rev-vdW-DF2 run on α-cristobalite SiO2(101) slab bearing 4.9 single silanols (≡Si-OH) per square nanometer of surface, band of the O-H stretch of weakly hydrogen-bonded OH bonded to Si (the higher in wavenumber of 2 such; one mode per cell) at the reacting site after the step O-SiMe3* + BCl3 → O-BCl2* + SiMe3Cl (earlier: SiMe3(NMe2) binds at O-H and loses NMe2 as HNMe2), 1.6 nm² supercell (remark: not checked against measurements; the product may have lower forms) finished: infrared intensity (per cell, field normal to the surface) = 43 km/mol